DFT-LDA run on Ni3TeP3Cl3 (R3) finished: volume = 19.4 Å3/atom
MACE-MPA-0 (machine-learned potential) run on yttrium niobium oxide (YNbO4) (Pnna), on the lattice of BiNbO4 finished: highest Γ-point phonon frequency of the simulation cell = 793.8 1/cm